[r²SCAN] Sc4GaSnO (space group Cmcm): ρλ along the worst axis = 70.5 ×10⁻¹⁶ Ω m², degree of spin polarization of the current = 42 %
[r²SCAN] NiTi2Zr (space group No. 63): ρλ along the worst axis = 25.7 ×10⁻¹⁶ Ω m²
[r²SCAN] Ba2N4RbRe (space group No. 31): E above hull = 24 meV per atom, cohesion energy = 4.80 eV/atom, ρ = 6.10 g/cm³, formation energy with SOC = -0.849 eV/atom
[r²SCAN+rVV10] Ba2Pd5Sb4 (space group Fmmm): CIE L* = 73, CIE 1976 a* coordinate = -2, CIELAB b* = 9, C* (CIELAB color) = 9